First-principles data

## Pd<sub>2</sub>Si [Fm-3m, cubic]
revTPSS results
remark: doubtful: the average over energy may be far from the value at the Fermi level itself, and can even change the other way
N(E) within ~0.4 eV of E<sub>F</sub>: 0.440 states/eV per atom

## AlGa3Te2Se2 [P3m1]
PET-OMat-S+D3(BJ) (machine-learned potential) results
ΔE<sub>f</sub>: -0.43 eV per atom

## PaPt<sub>3</sub> [P6<sub>3</sub>/mmc, hexagonal], (0001)-oriented surface, 10.1 Å thick layer
r²SCAN results
workfunction: 4.34 eV

## CoFe [Cmmm, orthorhombic], (010)-oriented surface, 16.0 Å thick layer
RPBE results
magnetic moment: 2.22 μB per atom